Computed values

Task: estimate the r2SCAN result for Ta3Ru2 (space group P4/mmm).
Answer: magnetic moment 0.13 μB per atom

Task: estimate the r2SCAN result for Ca4PtAg3 (space group P4/mmm).
Answer: interband ε2 (3 eV) 4.1 and interband ε2 (5 eV) 3.5